Simulation summary

When CrTiCN [Cm, #8] (+3.6% [010] uniaxial strain) is calculated with PET-OMat-S (machine-learned potential), the strain energy Es is 11.91 meV atom⁻¹ and the longitudinal stress in uniaxial tension (+) or compression (−) is 12.37 GPa.
When HfNbP2 [P-6m2] (+1.5% uniaxial strain along [1-100]) is calculated with MACE-MPA-0 (machine-learned potential), the strain energy Es is 1.133 meV atom⁻¹ and the longitudinal stress in uniaxial tension (+) or compression (−) is 1.448 GPa.
When GeSb2S4 [R3m] (+3% uniaxial strain along [11-20]) is calculated with DFT (LDA), the strain energy Es is 4.489 meV atom⁻¹ and the longitudinal stress in uniaxial tension (+) or compression (−) is 2.220 GPa.
We ran DFT (PBEsol) on GeSi2N4 [Cc] (-1% uniaxial strain along [001]) and found that its strain energy Es is 1.476 meV atom⁻¹ and its longitudinal stress in uniaxial tension (+) or compression (−) is -4.503 GPa.
When ScCuTe2 [P3m1, #156] (+1% [11-20] uniaxial strain) is calculated with PET-OMat-S+D3(BJ) (machine-learned potential), the strain energy Es is 0.448 meV atom⁻¹ and the longitudinal stress in uniaxial tension (+) or compression (−) is 0.589 GPa.
When Si4CGe3 [Pm, #6] (uniaxial [001] strain of +3.6%, laterally clamped) is calculated with DFT (PBE), the strain energy Es is 15.32 meV atom⁻¹ and the longitudinal stress in uniaxial tension (+) or compression (−) is 7.076 GPa.
When LaMn2Ge2 [I4/mmm, #139] (+2.25% [001]/[100] shear strain) is calculated with PET-OMat-S (machine-learned potential), the strain energy Es is 2.158 meV atom⁻¹ and the shear stress is 1.664 GPa.
When PbSnSTe [R3m, #160] ((0001) plane strained biaxially by -1.5%, remaining dimensions unchanged) is calculated with DFT (PBEsol), the strain energy Es is 4.887 meV atom⁻¹ and the average in-plane stress (tensile positive) is -1.877 GPa.
When NbWS3Te [Pm, #6] (+0.5% biaxial strain parallel to (001)) is calculated with PBE+D3(BJ), the strain energy Es is 0.407 meV atom⁻¹ and the average in-plane stress (tensile positive) is 1.024 GPa.
When TiHfCN [R3m, #160] (+3.6% [1-100] uniaxial strain) is calculated with MACE-MPA-0 (machine-learned potential), the strain energy Es is 18.04 meV atom⁻¹ and the longitudinal stress in uniaxial tension (+) or compression (−) is 14.40 GPa.
We ran PET-OMAD-S (machine-learned potential) on ordered PbZr0.5Hf0.5O3 [R3m, #160] (uniaxial [0001] strain of +1.6%, laterally clamped) and found that its strain energy Es is 2.109 meV atom⁻¹ and its longitudinal stress in uniaxial tension (+) or compression (−) is 2.912 GPa.
When chromium mononitride [I4/mmm, #139] (-1.6% [110] uniaxial strain) is calculated with SevenNet-l3i5 (machine-learned potential), the strain energy Es is 0.249 meV atom⁻¹ and the longitudinal stress in uniaxial tension (+) or compression (−) is -0.687 GPa.
When La2AuCoSb4 [P-4m2, #115] ((001) plane strained biaxially by +1.5%, remaining dimensions unchanged) is calculated with PET-OMat-S (machine-learned potential), the strain energy Es is 5.154 meV atom⁻¹ and the average in-plane stress (tensile positive) is 2.050 GPa.
When CrTiHfN3 [P3m1, #156] (+1% biaxial strain parallel to (0001)) is calculated with SevenNet-0 (machine-learned potential), the strain energy Es is 2.522 meV atom⁻¹ and the average in-plane stress (tensile positive) is 3.940 GPa.
We ran DFT (PBE) on Ge2N2O [Cmc21] (-1.2% biaxial strain in the (100) plane) and found that its strain energy Es is 2.718 meV atom⁻¹ and its average in-plane stress (tensile positive) is -2.173 GPa.
We ran PET-OMat-S (machine-learned potential) on ordered Si0.5Ge0.25Sn0.25 [Cm, #8] (+5.4% [010]/[100] shear strain) and found that its strain energy Es is 7.441 meV atom⁻¹ and its shear stress is 1.784 GPa.